DFT results

Within r²SCAN, tetragonal NdBiP2O8 [I-4m2, No. 119] is found to have a volume of 13.1 Å³/atom.